DFT-LDA gives Sr₆NiPt (P312) (remark: doubtful: it includes the strain energy of another functional's geometry) a mixing energy relative to Sr₃Pt and Sr₃Ni in the P6322 structure of 0.825 meV/atom.